DFT results

## Ge adatom on Ni(100)
RPBE results
distance to the nearest Ni atom (at the easiest hop's saddle): 2.28 Å
height above the clean surface's outermost atom (at the easiest hop's saddle): 1.88 Å
Bader charge (at the easiest hop's saddle): 0.26 e
magnitude of its Hirshfeld spin moment (at the easiest hop's saddle): 0.12 μB